{"formula": "amorphous SiO₂ with 4.1 OH/nm²", "case": "gain peak (mostly the antisymmetric deformation of CH3 bonded to Si) in the infrared difference spectrum (after less before, reacting groups only, field normal to the surface, 20 cm-1 line width) of the step O-H* + SiMe3(OMe) → O-SiMe2(OMe)* + CH4, 1.5 nm² cell", "xc": "r2SCAN+rVV10", "remark": "such values missed their lab check in r2SCAN+rVV10; one small patch, and a learned potential made the glass; the product may have lower forms", "harmonic frequency [cm⁻¹]": 1445}